Calculated properties

crystal	space group	theory	remark	maximum zone-center phonon frequency (no LO-TO splitting) [cm^-1]
BaCuZnGa2	I-4m2	HSE06 hybrid DFT	without LO-TO splitting	181
Zr2SnS2Se4	P3m1	MACE-MPA-0+D3(BJ) (machine-learned potential)	without LO-TO splitting	310
AgCuHgSiS4	I-4	PET-OMat-S (machine-learned potential)	without LO-TO splitting	476
K2MgZnAs2	P-4m2	GGA-PBEsol	without LO-TO splitting	290
Mg2HgZnTe4	R3m	r2SCAN meta-GGA	without LO-TO splitting	278
LiVF6	Fm-3m	GGA-PBEsol	without LO-TO splitting	677
beta-tungsten carbide	-	HSE06 hybrid DFT	without LO-TO splitting	407
Cs2Na2SeTe	P4mm	GGA-PBEsol	without LO-TO splitting	180
ZrPt2Ni	P4/mmm	DFT-LDA	without LO-TO splitting	209
Pb5SSeTe3	R3m	r2SCAN meta-GGA	without LO-TO splitting	189
CdHg4Se2Te3	I-4m2	Stillinger-Weber (force field)	without LO-TO splitting	204
Pd2CuAu	P4/mmm	r2SCAN meta-GGA	without LO-TO splitting	227